Simulation summary

When NiCuGaAl [F4̄3m] is calculated with DFT-r2SCAN, the ΔEf is -0.33 eV atom⁻¹.

We ran DFT-HSE06 on BaAlGaPo₄ [I222] and found that its length of lattice vector a is 6.893 Å, its b lattice parameter is 8.774 Å, its unit cell dimension c is 8.836 Å, its ρ is 6.649 g/cm3 and its mean NN distance is 2.869 Å.

We ran DFT-HSE06 on Sc₃In₃GaN₇ [R3m] (-1% biaxial strain in the (0001) plane) and found that its calculated band gap is 1.65 eV.

We ran DFT-HSE06 on LaFe₂SiP [I4mm] and found that its bulk modulus B0 is 128 GPa.